Y[B(OH)4](SO4)·2H2O (space group P-1) was studied in r2SCAN + SOC, where its VB spin splitting equals 0.00 meV, its valence-band spin-splitting coefficient α equals 0.00 eV Å, its conduction-band spin splitting equals 0.00 meV and its spin-splitting strength α in the conduction band equals 0.00 eV Å.

Within r2SCAN + SOC, Ba2ZnTeS5 (space group Cmc2_1) is found to have a VB spin splitting of 2 meV, a conduction-band spin splitting of 9 meV and a spin-splitting strength α in the conduction band of 0.09 eV Å.

Ba5Mg2Sb5F (space group Cmcm) was studied in r2SCAN + SOC, where its VB spin splitting equals 0.00 meV, its valence-band spin-splitting coefficient α equals 0.00 eV Å, its conduction-band spin splitting equals 0.00 meV and its spin-splitting strength α in the conduction band equals 0.00 eV Å.

Within r2SCAN + SOC, Mo2O3(PO4)2 (space group P21/m) is found to have a VB spin splitting of 0.00 meV, a valence-band spin-splitting coefficient α of 0.00 eV Å, a conduction-band spin splitting of 0.00 meV and a spin-splitting strength α in the conduction band of 0.00 eV Å.

Within r2SCAN + SOC, Au2(SeO3)2(SeO4) (space group Cmc21) is found to have a VB spin splitting of 9 meV, a valence-band spin-splitting coefficient α of 0.11 eV Å, a conduction-band spin splitting of 5 meV and a spin-splitting strength α in the conduction band of 0.26 eV Å.

Within r2SCAN + SOC, CsAsS (space group C2/m) is found to have a VB spin splitting of 0.00 meV, a valence-band spin-splitting coefficient α of 0.00 eV Å, a conduction-band spin splitting of 0.00 meV and a spin-splitting strength α in the conduction band of 0.00 eV Å.

CsK2Sn2Cl7 (space group Imm2) was studied in r2SCAN + SOC, where its VB spin splitting equals 4 meV, its conduction-band spin splitting equals 75 meV and its spin-splitting strength α in the conduction band equals 1.3 eV Å.

PbAu2F8 (space group I422) was studied in r2SCAN + SOC, where its VB spin splitting equals 48 meV, its valence-band spin-splitting coefficient α equals 0.17 eV Å, its conduction-band spin splitting equals 5 meV and its spin-splitting strength α in the conduction band equals 0.15 eV Å.